## a-InGaZnO (In:Ga:Zn = 3:1:1), O atom (bonded to 4 In; 3.05 Å from the defect) at an O vacancy holding one H (charge -1; as H on metal; the missing O was bonded to 3 In; nearest metals In at 1.8 Å, In at 1.9 Å, In at 2.1 Å, Ga at 3.5 Å and In at 3.7 Å)
LAK on r²SCAN geometries results
remark: such values missed their lab check; a learned potential made the glass; it may ionize in a larger cell; metals trap two of the electrons, and in HSE06 such forms are almost never as stable as charge +1
¹⁷O quadrupolar coupling constant C_Q: 1.31 MHz

## Bi at the fcc Al Σ9 (221)[1-10] symmetric tilt GB, one solute atom per 0.96 nm²
DFT-PBEsol results
remark: the same calculation in r2SCAN missed its lab check
segregation energy at the preferred site with respect to the substitutional position in bulk Al (negative = exothermic): -0.72 eV

## polar orthorhombic ZrO2 (space group Pca2_1) with compensating V_O on 1.56% of O sites and Y on 6.25% of cation sites, the dopants filling adjacent cation planes normal to the b axis in turn, stress-free, Zr30Y2O63 cell
DFT-HSE06 results
average clamped static dielectric constant: 25.7
⟨ε∞⟩: 4.60
εaa(0) at fixed strain, a being the long axis: 21.1
ε22(0), electronic plus ionic, at fixed strain: 26.6
κ along the polar axis c (static, fixed strain): 29.4

## a-InGaZnO (In:Ga:Zn = 1:3:6), O atom (neighbours Ga at 1.92 Å (which has 4 O), Zn at 2.02 Å (4 O), Zn at 2.02 Å (4 O), Zn at 2.11 Å (4 O); 2.99 Å from the defect) at interstitial H (charge -1; as H on metal; nearest metals Zn at 1.6 Å, Zn at 1.7 Å, Ga at 2.3 Å, Zn at 2.9 Å and Zn at 3.0 Å)
HSE06 on r²SCAN geometries results
remark: such values missed their lab check; a learned potential made the glass; usually not the lowest form at this charge
¹⁷O quadrupolar coupling constant C_Q: 3.20 MHz
EFG asymmetry parameter η: 0.84

## otherwise clean Si(001)-2×1, reaction CH3* + H* → CH4(g) (recombinative desorption) at the two atoms of one dimer (Ge-CH3 and Ge-H), 2.36 nm² cell
transition-state theory on RPBE//r²SCAN+rVV10 results
remark: r2SCAN+rVV10 missed its lab check on barriers; a higher saddle may lie on the way; other bonds change too; the surface rearranged as it relaxed
base-10 logarithm of the barrier-crossing rate constant in s⁻¹ at 400 °C: -1.2
base-10 logarithm of the barrier-crossing rate constant in s⁻¹ at 600 °C: 2.3
base-10 logarithm of the barrier-crossing rate constant in s⁻¹ at 800 °C: 4.4
base-10 logarithm of the barrier-crossing rate constant in s⁻¹ at 1000 °C: 5.9

## gaseous CuHF, name: fluorohydridocopper
ωB97X-D3(BJ) results
ZPE correction: 0.223 eV

## t-HfO2:Sr (P42/nmc) with 6.25% Sr on the cation sublattice and 3.12% charge-compensating V_O on the O sublattice, clamped to the polar phase's (111) plane at -2% biaxial strain, in its own lowest orientation, one quasi-random Hf30Sr2O62 cell
DFT (LDA) results
remark: not checked against measurements; the tetragonal cell is distorted, and is tetragonal only on average
⟨ε∞⟩: 5.03

## Hf0.5Zr0.5O2 (polar orthorhombic Pca2₁) doped with La on 6.25% of the cation sublattice and charge-balanced by vacancies on 1.56% of O sites, stress-free, one quasi-random Hf15Zr15La2O63 cell
DFT-HSE06 results
remark: not checked against measurements
⟨ε∞⟩: 4.51

## gaseous IrCp(NMe3), name: (cyclopentadienyl)(trimethylamine)iridium
B2GP-PLYP-D3(BJ)//ωB97X-D3(BJ) results
remark: not checked against measurements
ionisation energy (vertical): 5.60 eV
AIE (cation rearranges): 5.22 eV
AEA with rearrangement upon electron attachment: 0.34 eV
vertical photodetachment energy of the anion in its rearranged form: 0.93 eV

## bare Ir(111), C atom (bonded to O and 2 C, and to Ir of the surface; C-O 1.39 Å, C-C 1.49 to 1.53 Å, C-surface Ir 2.15 Å) of intact adsorbed hexafluoroacetylacetone (enol), coverage 0.98 per nm²
r²SCAN ΔSCF on r²SCAN+rVV10 geometries results
remark: not checked against measurements
core-level C 1s binding-energy shift (relative to C bonded to O and 2 C in gaseous Hhfac, 1.23, 1.43 and 1.54 Å from its heavy neighbours, after adding the adsorbate-free surface's work function): -3.55 eV
initial-state part of the C 1s shift (relative to C bonded to O and 2 C in gaseous Hhfac, 1.23, 1.43 and 1.54 Å from its heavy neighbours, after adding the adsorbate-free surface's work function): -0.42 eV
final-state (screening) part of the C 1s shift (relative to C bonded to O and 2 C in gaseous Hhfac, 1.23, 1.43 and 1.54 Å from its heavy neighbours, after adding the adsorbate-free surface's work function): -3.13 eV

## amorphous Al2O3 with 7.2×10¹⁴ F atoms/cm², reaction Al(py)* + 3 F* → Al vacancy + AlF3(py)(g) (py = pyridine) at a top Al atom (originally bonded to 2 O and 2 F), 1.11 nm² cell
HSE06-D3(BJ)//r²SCAN+rVV10 results
remark: not checked against measurements; one patch of a glass that a learned potential made; the surface is metastable, as it has a lower form
energy to desorb the etch product: 3.22 eV

## a-InGaZnO (In:Ga:Zn = 2:1:3), O atom (bonded to 1 In and 3 Zn; 2.83 Å from the defect) at an O vacancy (charge 0; the missing O was bonded to 2 In and 1 Zn; nearest metals Zn at 1.7 Å, In at 1.9 Å, In at 2.1 Å, In at 3.3 Å and Zn at 3.5 Å)
LAK on r²SCAN geometries results
remark: such values missed their lab check; a learned potential made the glass; it may ionize in a larger cell
¹⁷O quadrupolar coupling constant C_Q: 1.92 MHz

## amorphous In-Ga-Zn oxide (In:Ga:Zn = 1:2:1), metal with a share of the trapped electrons at an O vacancy (charge 0)
DFT-r2SCAN results
remark: such values missed their lab check, which had only other elements; a learned potential made the glass; some sites include a lasting rearrangement of the glass
absolute value of C_Q(¹¹⁵In), averaged over 11 In-occupied sites: 288 MHz
¹¹⁵In nuclear quadrupole coupling constant C_Q (absolute value, minimum over 11 indium sites): 147 MHz
highest absolute value of C_Q(¹¹⁵In) across 11 sites occupied by indium: 380 MHz
SD (1σ) of abs(C_Q) for ¹¹⁵In over 11 In sites: 77 MHz
7-site mean of the magnitude of C_Q = eQV_zz/h for In-115 bound to 4 O: 310 MHz
3-site mean of the magnitude of C_Q = eQV_zz/h for In-115 bound to 5 O: 209 MHz

## reaction BC* → B* + C* on Si-terminated C54-TiSi2(111)
optB88-vdW//rev-vdW-DF2 results
remark: not checked against measurements; the surface itself rearranges
ΔEr (each adsorbed species calculated separately): 0.32 eV

## gas-phase oxidative addition of Si2H6 to Pt(PF3)3 to form Pt(SiH3)2(PF3)3
r²SCAN-D4//ωB97X-D3(BJ) results
remark: the same calculation in ωB97M-V missed its lab check on transition metals' reaction enthalpies; the path may end in a higher isomer of the product
enthalpy of reaction at 298 K: -95.5 kJ/mol

## HN(CH3)2 adsorbed on Si-terminated ZrSi2(021) (axes c < a < b)
optB88-vdW//rev-vdW-DF2 results
remark: the same calculation in rev-vdW-DF2 missed its lab check
adsorption energy (negative values indicate binding): -1.05 eV
formation energy w.r.t. CH4(g) + NH3(g) + H2(g): 0.83 eV